AuPt9Zr2 (P4/mmm, tetragonal) by r²SCAN => V_zz at the Zr nucleus -0.64 ×10²¹ V/m², η_Q(Zr) 0.00, Zr NQCC (absolute value) 2.74 MHz, highest-frequency Zr NQR line 0.821 MHz
L10 PdFe by r²SCAN => V_zz at the Fe nucleus 3.53 ×10²¹ V/m², η_Q(Fe) 0.00
YCo2Sn2 (P21/m) by r²SCAN => V_zz at the Y nucleus 3.20 ×10²¹ V/m², η_Q(Y) 0.49
Sn3AgY2 (Fmmm, orthorhombic) by r²SCAN => V_zz at the Ag nucleus -2.45 ×10²¹ V/m², η_Q(Ag) 0.84